InZrCN, (110) film, about 9 Å thick (on the ordered crystal's own axes), with Tl for the outermost In; PBE; work function Φ: 3.24 eV
MnCo [Pm-3m]; r²SCAN; cell parameter a: 2.843 Å
SnS2 [I-42d], (110) surface, 6.1 Å film; PBE (remark: doubtful: it includes the strain energy of another functional's geometry); γ_surf: 0.31 J m⁻²
TiSi2O6 [C2], point defect Er_Ti, 1 in 4; PBEsol; net spin magnetization integrated over the cell: 4 μB; max. atomic spin moment ms: 3.063 μB
KNa2AuO2 [Pnnm], neutral O vacancy, 24-atom cell; r²SCAN; calculated widest band gap in the vicinity of the Fermi level: 1.827 eV; calculated highest occupied to lowest unoccupied eigenvalue gap: 1.827 eV
Ta6AlSiC4 [P-6m2], point defect As_Si, 1 in 4; PBE; cell parameter a: 3.133 Å; c-axis length: 18.65 Å; average of the 6 shortest interatomic distances from the doping site: 2.683 Å; per-atom volume change ΔV/V0: 0.245 %
3R-molybdenum diselenide, sheet, 3 layers; PBE+D3(BJ) (remark: doubtful); ionisation energy: 4.99 eV
L12 TiPd3; PBEsol; mean Fermi speed: 2.536 10⁵ m/s
indium (In) [P63/mmc], (0001) slab, 8.3 Å film; PBE; mean density of states in a window of roughly ±0.2 eV centred on EF: 0.572 states/eV per atom
epsilon-iron monosilicide [P213], neutral point defect Si_Fe, 32-atom cell; PBE; net spin magnetization integrated over the cell: 2 μB; max. atomic spin moment ms: 0.451 μB
Ni6CuIn2Au3 [Pmm2]; PBEsol; formation enthalpy: 0.06 eV per atom
ZnGeCSe (11-20) [R3m], 5.3 Å film; vdW-DF2; conduction band minimum below the vacuum level: 4.53 eV
zinc-blende AlP [F-43m], (110) surface, 5.8 Å film; PBEsol; ionisation energy: 5.59 eV
cesium hexafluorobromate (CsBrF6) [R-3], (11-20) slab, 8.0 Å film; PBE; ionisation energy: 8.31 eV
ordered CdS0.6Se0.2Te0.2 (11-20) [R3m], 8.5 Å film; PBEsol; ionisation energy: 5.66 eV
magnesium germanium nitride (MgGeN2) [R3m]; r²SCAN+D3(BJ); me*: 0.16 m_e
MgSnSb2 [R3m]; r²SCAN; cell parameter a: 4.637 Å; c-axis length: 22.43 Å
FeSb2 [Pnnm], (001) surface, 7.8 Å film; PBE (remark: doubtful); work function Φ: 4.04 eV
Sc2BiSbSe4Te2 [Cm], sheet, 1 layer; LAK (remark: doubtful); conduction band minimum below the vacuum level: 2.91 eV
MoTaS3Se [P3m1]; optB88-vdW (remark: doubtful); mean density of states in a window of roughly ±0.4 eV centred on EF: 0.353 states/eV per atom
ordered AlP0.5As0.5 [R3m]; PBE+D3(BJ); C13: 40.34 GPa; C33: 158.7 GPa; C44: 39.49 GPa; Poisson's ratio from the Hill-averaged bulk and shear moduli: 0.263; hardness (Vickers, empirical estimate): 6.782 GPa; polycrystalline longitudinal sound velocity: 6.730 km s⁻¹
SnPtTe4 [C2/m], (100) surface, 16.4 Å film; r²SCAN; mean density of states in a window of roughly ±0.2 eV centred on EF: 0.348 states/eV per atom
tantalum monoboride (TaB) [Fm-3m], (001) slab, 9.2 Å film; PBEsol; work function Φ: 4.89 eV; vs experiment: TaB (Cmcm): work function 2.9 eV
IrCS4 [P21/c]; PBEsol; cell parameter a: 6.939 Å; unit-cell parameter b: 5.672 Å; c-axis length: 5.708 Å; mass density: 5.234 g cm⁻³; mean NN distance: 1.893 Å; ∠(a, c) of the conventional cell: 110.1 deg